## orthorhombic Mn6Ga2SnSi3 [Cmmm]
GGA-PBEsol results
bulk modulus K: 162 GPa

## tetragonal Pt4Cu [I4/m]
HSE results
bulk modulus K: 241 GPa